Computed values

compound, symmetry, case, method, ionization potential (IP) [eV]
BaIn2Te4, I422, "(100) surface, 8.5 Å film", r²SCAN, 5.76
ordered SnS1.5Te0.5, -, two-dimensional structure, TM, 6.03